Computed values

r2SCAN ΔSCF on HSE06 geometries predicts that an O atom (bonded to 2 Hf at 1.95 to 1.96 Å with an angle of 132°; 1.3 Å into the amorphous HfO2 from the interface) in a stack of HfO₂ on InAs(001) with In termination (remark: atoms' shifts narrowly missed their lab check; one small model of the interface) has a ΔBE(O 1s) vs. the amorphous HfO₂ interior mean of -0.56 eV.
r2SCAN ΔSCF predicts that a W atom occupying a Hf lattice site complexed with a Hf-site vacancy in ordered Hf₀.₅Zr₀.₅O₂ (Pc) (polar orthorhombic phase, Hf and Zr in alternate (001) planes, charge -2, atom: O with 1 W at 1.77 Å and 1 Zr at 2.29 Å, 1.8 Å from the defect) (remark: such values missed their lab check) has an O 1s binding energy shift with respect to the corresponding site in the pristine bulk of 0.72 eV, an O 1s binding energy minus its site-averaged value in the defect-free lattice of 0.50 eV, an O 1s BE shift due to initial-state effects, relative to the same lattice site in the pristine bulk of 1.22 eV and a ΔEB(O 1s) due to final-state effects (vs. the same site in the pristine host) of -0.50 eV.
HSE06 ΔSCF predicts that an O atom (bonded to 1 H at 0.96 Å and 2 Hf at 2.09 to 2.11 Å; bonded to the added H; 0.3 Å into the monoclinic HfO2 from the interface) at interstitial H (charge +1; 0.4 Å into the amorphous SiO2 from the interface) in a stack of monoclinic HfO2(001) on amorphous SiO2 (remark: atoms' shifts narrowly missed their lab check; one small model of the interface) has an O 1s core-level shift (CLS) referenced to the same atom in the defect-free cell of 2.89 eV.
r2SCAN ΔSCF on HSE06 geometries predicts that an O atom (bonded to 2 Si at 1.65 to 1.67 Å with an angle of 145°; 3.5 Å from the defect's centre; 1.2 Å into the amorphous SiO2 from the Si/SiO2 interface at the channel's lower face) at a Si dangling bond (backed by three Si) (charge +1; 0.8 Å into the Si from the Si/SiO2 interface at the channel's lower face) in a stack of (001) silicon with HfO₂ over a nitrogen-containing SiO₂ interlayer (remark: atoms' shifts narrowly missed their lab check; one small model of the interface) has an O 1s core-level shift (CLS) referenced to the same atom in the defect-free cell of -0.10 eV.
r2SCAN ΔSCF on r2SCAN+rVV10 geometries gives an O atom (in C7H6O; bonded to C, and to Si of the surface) of reacted benzaldehyde (inserted into a surface Si-N bond) on amorphous Si₃N₄ slab terminated by NH₂ (4.3 nm⁻²) and NH (4.3 nm⁻²) (at a coverage of 0.86/nm²) (remark: not checked against measurements; one small patch, and a learned potential made the glass; the surface is metastable, as it has a lower form; other products may be lower) a core-level O 1s binding-energy shift (relative to O bonded to C in gaseous benzaldehyde) of -0.88 eV, an initial-state part of the O 1s shift (relative to O bonded to C in gaseous benzaldehyde) of 0.08 eV and a final-state (screening) part of the O 1s shift (relative to O bonded to C in gaseous benzaldehyde) of -0.96 eV.
RPBE ΔSCF on r2SCAN+rVV10 geometries gives an O atom (in OH; bonded to H, and to Al and 2 Ru of the surface; one of 2 alike) of reacted H2O2 (split into 2 × OH (on Al and Ru)) on clean RuAl(110) slab (at a coverage of 1.00/nm²) (remark: not checked against measurements; other products may be lower) a ΔBE(O 1s) vs. O bonded to H and O in H₂O₂(g), adsorbate-free work function added of -4.05 eV.
HSE06 ΔSCF on r2SCAN geometries predicts that Al on Ga's site next to Li on Zn's site in InGaZnO4 (P2/m) (Ga and Zn ordered in rows, charge -1, atom: O with 1 Ga at 1.85 Å, 1 Zn at 1.95 Å, 1 Al at 1.98 Å and 1 Li at 1.99 Å, 2.0 Å from the defect) (remark: such values missed their lab check) has an O 1s binding energy shift with respect to the corresponding site in the pristine bulk of -0.64 eV and an O 1s binding energy minus its site-averaged value in the defect-free lattice of -0.58 eV.
r2SCAN ΔSCF on r2SCAN+rVV10 geometries predicts that an O atom (in O3Ru; bonded to Ru, and to Si of the surface) of reacted RuO4 (split into O2Ru (on Si) and 2 × O (on Si)) on Si(100)-(2×1) with the dangling bond of every dimer atom saturated by one H (at a coverage of 0.85/nm²) (remark: not checked against measurements; other products may be lower) has an O 1s CLS vs. Ru-bonded O in gas-phase RuO₄ of -4.84 eV, an O 1s CLS in the initial-state approximation, relative to O bonded to Ru in isolated RuO₄ molecules of -2.98 eV and an O 1s BE shift due to final-state effects, referenced to O bound to Ru in RuO₄ vapor of -1.86 eV.
PBEsol ΔSCF on HSE06 geometries gives an O atom (bonded to 1 C at 1.45 Å and 1 Si at 1.68 Å with an angle of 120°; 4.1 Å from the defect's centre; 0.5 Å into the amorphous SiO2 from the interface at the C face (000-1) of 4H-SiC) at an O vacancy (charge -1; spin moment 1 μB; 1.7 Å into the amorphous SiO2 from the interface at the C face (000-1) of 4H-SiC) in a stack of SiO₂ on polar 4H-SiC surfaces (remark: atoms' shifts narrowly missed their lab check; one small model of the interface; the mean of any spin-split line) a ΔBE(O 1s) vs. the interior mean of defect-free amorphous SiO₂ of -0.78 eV.
PBEsol ΔSCF on HSE06 geometries gives an O atom (bonded to 1 Si at 1.65 Å and 2 Y at 2.25 to 2.28 Å; 1.0 Å into the amorphous Y2O3 from the interface) in a stack of amorphous Y₂O₃/amorphous SiO₂ heterostructure (remark: atoms' shifts narrowly missed their lab check; one small model of the interface) a ΔBE(O 1s) vs. the amorphous Y₂O₃ interior mean of 1.48 eV, an O 1s XPS shift (initial-state part, referenced to the average peak position inside the amorphous Y₂O₃ film) of 0.70 eV and a core-hole screening contribution to the O 1s shift with respect to the average line in the interior of the amorphous Y₂O₃ of 0.78 eV.
r2SCAN ΔSCF on HSE06 geometries gives an O atom (bonded to 2 Si at 1.63 to 1.66 Å with an angle of 130°; 3.4 Å from the defect's centre; 0.8 Å into the amorphous SiO2 from the interface) at a Si dangling bond (backed by two Si and one Ge) (charge 0; spin moment 1 μB; 0.8 Å into the Si0.5Ge0.5 from the interface) in a stack of SiO₂ on Si₀.₅Ge₀.₅(001) pseudomorphic to Si (remark: atoms' shifts narrowly missed their lab check; one small model of the interface; the alloy is an ordered stand-in; the mean of any spin-split line) a ΔBE(O 1s) vs. the interior mean of defect-free amorphous SiO₂ of -1.16 eV.
r2SCAN ΔSCF on HSE06 geometries gives an O atom (bonded to 1 H at 1.01 Å, 1 Ga at 1.90 Å and 1 In at 2.17 Å; bonded to the added H; 6.8 Å into the amorphous InGaZnO4 from the interface) at an O vacancy with added H (charge +3; 6.3 Å into the amorphous InGaZnO4 from the interface) in a stack of amorphous SiO₂/amorphous InGaZnO₄ heterostructure (remark: atoms' shifts narrowly missed their lab check; one small model of the interface; includes a wider rearrangement of the stack; atoms move off their sites; the passivant doesn't stay bonded at the defect) an O 1s core-level shift (CLS) referenced to the same atom in the defect-free cell of 2.63 eV.
r2SCAN ΔSCF on HSE06 geometries predicts that an O atom (bonded to 2 Si at 1.62 to 1.66 Å with an angle of 135°; 0.2 Å into the amorphous SiO2 from the interface) in a stack of nitrided SiO2 on Si0.75Ge0.25(110) strained to Si (remark: atoms' shifts narrowly missed their lab check; one small model of the interface) has a ΔBE(O 1s) vs. the amorphous SiO₂ interior mean of -0.99 eV.
r2SCAN ΔSCF gives the O atom (of those within 4 Å) whose 1s level changes most at an O vacancy (charge +2) in amorphous In-Ga-Zn oxide (In:Ga:Zn = 4:2:3) (remark: not checked against measurements; a learned potential made the glass; without the cell's charged background, about 0.2 eV higher per unit of positive charge; some sites aren't minima in HSE06; some sites include a lasting rearrangement of the glass) a mean O 1s binding energy of 21 sites minus that of all O atoms in the defect-free film of 0.46 eV, an O 1s core-level shift (CLS) from the mean O 1s BE of the defect-free film, minimum across 21 sites of -0.97 eV, a maximum ΔEB(O 1s) over 21 sites, referenced to the mean for O in the defect-free film of 1.48 eV, an average O 1s binding energy shift of the 3 O atoms coordinated by 2 In, 1 Ga and 1 Zn, with respect to the O average in the defect-free film of 0.80 eV and a mean O 1s binding-energy shift of the 3 sites coordinated by 3 In and 1 Zn, referenced to the mean for O in the defect-free film of 0.13 eV.
HSE06 ΔSCF on r2SCAN geometries predicts that Cl on O's site next to interstitial H in alpha-Al2O3 (R-3c) (charge 0, atom: O with 3 Al at 1.83 to 1.92 Å, 2.7 Å from the defect) (remark: such values missed their lab check) has a ΔBE(O 1s) vs. defect-free bulk of -0.52 eV.
PBEsol ΔSCF on HSE06 geometries gives an O atom (bonded to 2 Si at 1.64 to 1.65 Å with an angle of 142°; 6.2 Å into the amorphous SiO2 from the interface at the Ga face (0001) of GaN) in a stack of SiO₂/GaN (polar faces) (remark: atoms' shifts narrowly missed their lab check; one small model of the interface) a ΔBE(O 1s) vs. the amorphous SiO₂ interior mean of 0.13 eV, an O 1s XPS shift (initial-state part, referenced to the average peak position inside the amorphous SiO₂ film) of 0.27 eV and a core-hole screening contribution to the O 1s shift with respect to the average line in the interior of the amorphous SiO₂ of -0.14 eV.